Computed values

crystal & method & high-frequency dielectric constant \\
\hline
grossular garnet Ca₃Al₂Si₃O₁₂ & HSE06+D3 & 2.98 \\